1. ScBiTe₃ (No. 160): DFT (r2SCAN) electronic contribution to the dielectric constant from r2SCAN 13.80
2. In₂BaP₂ (202̄1) surface (No. 194): r2SCAN+rVV10 (remark: may be polar) surface energy per unit area 0.8 J m⁻²
3. Sn₄Zr₅ (No. 193): DFT (r2SCAN) density 7.69 g cm⁻³, decomposition energy ΔEd (compound minus competing phases) -38 meV/atom, crystal binding energy relative to isolated atoms 5.26 eV atom⁻¹, electronic DOS g(EF) 0.48 per eV per atom
4. La3AgN (Pnma), (001) surface: DFT (r2SCAN) work function 2.4 eV
5. Ti₃CdN₂ (101̄1) surface (No. 194): DFT (r2SCAN) surface energy per unit area 1.8 J m⁻²
6. Mn2CoGe (Imm2), (112) surface: RPBE (remark: relaxed again into space group I-4m2) DFT-RPBE adsorption energy E_ads of C 1.844 eV, *CH₃ adsorption energy ΔE from RPBE 0.58 eV, RPBE-calculated ΔE_ads(C) − ΔE_ads(CH₃) 1.26 eV
7. SnHgCu₂Te₂S₂ (No. 5): hybrid DFT (HSE06) computed band-gap energy 0.5 eV
8. CdGa4As4Se (R3m), Zn on Ga's site: the study of a defect (r2SCAN, against HSE06's band edges) defect formation energy E_f (EF at midgap, most favorable chemical potentials) 0.01 eV
9. Ir₃Co (No. 139), dilute solid solution of hafnium: DFT (r2SCAN) hafnium heat of solution -2.22 eV, hafnium solution energy E_sol at saturation 1.17 eV, V(cell with one Hf solute) − V(pristine cell) 8.4 Å3
10. Li2Cu3Ga (R-3m), (02-21) surface: DFT-PBEsol surface energy per unit area 1.3 J m⁻²
11. W₃La₂O₁₂ (No. 15): HSE06 (on a learned potential's structures, which DFT didn't relax again where its forces were small, with any size correction from that potential's own relaxations, and in HSE06's lattice) HSE06 migration barrier of interstitial Cu along the lowest-energy path 1.938 eV
12. W₅Li₇O₁₆ (No. 2): r2SCAN+U density 6.57 g cm⁻³, decomposition energy ΔEd (compound minus competing phases) 68 meV/atom
13. TaMoN (P4/nmm), (001) surface: DFT (r2SCAN) E_ads(N) from r2SCAN 1.35 eV
14. ScK₃Si₂O₇ (No. 194): r2SCAN+rVV10 enthalpy of formation -3.0 eV atom⁻¹
15. LiRbS (001) surface (No. 129): r2SCAN+rVV10 IP 2.5 eV
16. MoW (No. 227): DFT (r2SCAN) net magnetic moment μ 0.0 μB per atom